BiAlTe3(001) slab (space group P21/m, monoclinic), 21.4 Å thick film
functional: r²SCAN+D3(BJ)-ATM
surface energy: 0.40 J/m²

AgAl5 (space group P3m1), Ge substituting for Al (site 6 of 10), 1 in 40
functional: LAK
remark: doubtful: it includes the strain energy of another functional's geometry
substitution energy: 0.80 eV

Sc3Te2Se2 (space group P-1, triclinic), point defect Y_Sc (next to 3 Se and 3 Te), on 1 of 12 sublattice sites
functional: r²SCAN+D3(BJ)
density of states within about 0.4 eV of the Fermi level: 0.360 states/eV per atom

ordered Hf0.25Zr1.75S (space group Cm, monoclinic)
functional: PET-OMat-S (machine-learned potential)
formation energy: -1.07 eV per atom

Sr2CuAsO (space group P21/m, monoclinic)
functional: MACE-MPA-0 (machine-learned potential)
bulk modulus: 54 GPa

Mg5CuNi2O8 (space group P4/mmm, tetragonal), point defect V_O^{×} (next to 2 Mg and 4 Ni), 32-atom supercell, referenced to the pure elements
functional: GGA-PBEsol
remark: doubtful
formation energy: 3.04 eV

IrIn2, (110) film, about 9 Å thick
functional: GGA-PBEsol
lattice constant a: 4.471 Å
lattice constant b: 6.323 Å
mean distance to the nearest neighbour: 2.687 Å
height between the outermost atoms: 6.725 Å

Ga5AlN6 (space group Pmm2), neutral F interstitial, 48-atom cell, from the pure elements
functional: optB88-vdW
remark: doubtful: it includes the strain energy of another functional's geometry
formation energy: 1.05 eV

MoPt (space group P4/mmm, tetragonal)
functional: LDA (VWN)
density of states within about 0.2 eV of the Fermi level: 0.880 states/eV per atom
mean Fermi velocity: 4.494 10⁵ m/s

Ba4Si2SeS7 (space group P1, triclinic)
functional: r²SCAN
volume: 27.7 Å³ per atom

Zr4CoAg (space group P4/mcc), (101) surface, 8.3 Å film
functional: GGA-PBEsol
surface energy: 1.78 J/m²

HfZr2C3(10-10) slab (space group P-3m1, trigonal), 14.2 Å thick film
functional: WC
work function: 3.37 eV

ScCu4P2 (space group P42/mnm, tetragonal), point defect Sc_Cu^{×}, 28-atom supercell, referenced to the pure elements
functional: HSE
remark: doubtful: it includes the strain energy of another functional's geometry
formation energy: 0.04 eV

rubidium dibromoiodate (space group C2/m, monoclinic)
functional: PBEsol+D3(BJ)
mean electron effective mass: 0.72 electron masses

RbNaMg2P2 (space group P4mm, tetragonal), point defect V_Rb^{×}, 24 atoms per supercell
functional: r²SCAN
calculated widest gap near the Fermi level: 1.771 eV
calculated gap between filled and empty levels: 0.000 eV

CaNiIn2, (001)-oriented slab, roughly 8 Å in thickness, outermost In sites occupied by Sn
functional: LDA
density of states within about 0.2 eV of the Fermi level: 0.695 states/eV per atom

PuRu3C (space group Pm-3m), Hf substituting for Pu, 25% Hf
functional: r²SCAN
remark: doubtful: the run may have ended in a false, metastable or unconverged electronic or spin state
density of states within about 0.4 eV of the Fermi level: 0.765 states/eV per atom
spin polarisation near the Fermi level: 54.10 %
net spin moment of the cell: 12.2 μB
largest spin moment on one atom: 4.554 μB

InAlTe3 (space group P21/c), (010) surface, 8.1 Å film
functional: GGA-PBEsol
electron affinity: 4.20 eV

FrSnTe3(001) slab (space group P-1, triclinic), 7.1 Å thick film
functional: HSE
calculated smallest direct gap: 0.899 eV

Sn7GeS2Se4Te2 (space group I4mm, tetragonal)
functional: rMS-RPBEl
remark: doubtful: it includes the strain energy of another functional's geometry
formation energy: -0.22 eV per atom

TlInSb4 (space group P6/mmm)
functional: r²SCAN
remark: doubtful
density of states within about 0.4 eV of the Fermi level: 0.432 states/eV per atom

Si2N2O (space group Cmc21), W substituting for Si, 1 in 24
functional: GGA-PBEsol
remark: doubtful: two programs disagree under PBEsol
largest spin moment on one atom: 0.812 μB

SrAu2Ag2 (space group I4/mmm, tetragonal), point defect In_Ag, on 1 of 10 sublattice sites
functional: rev-vdW-DF2
density of states within about 0.4 eV of the Fermi level: 0.373 states/eV per atom

Zr3Ti3Sn2Pb (space group P-62m, hexagonal)
functional: HSE
calculated band gap: 0.00 eV